First-principles data

tetragonal MgCu2SiTe4 [I-42m, tetragonal] was studied in r2SCAN+rVV10, where its density equals 5.23 g/cm³, its energy above competing phases equals 25 meV/atom and its cohesive energy equals 3.43 eV/atom.